Computed values

* polar orthorhombic ZrO2 (S.G. 29, Pca21), 1.56% O site vacancies, uncompensated, (001) film at -2% biaxial strain, Zr32O63 cell, lowest unconstrained path found for polarization reversal in 32 formula units: HSE06 on r2SCAN+rVV10 geometries (remark: not checked against measurements; the path passes a structure below both polar states; a path that begins at a vacancy wasn't tried) ferroelectric switching barrier 32.5 meV per formula unit